Calculated properties

huntite-type Al₃B₄LuO₁₂ | r2SCAN | ΔH_f: -3.1 eV per atom
LuZrO3I [C2/m] | r2SCAN, of the electrons alone, at long wavelengths | RI: 2.127 | refractive index anisotropy (Δn): 0.063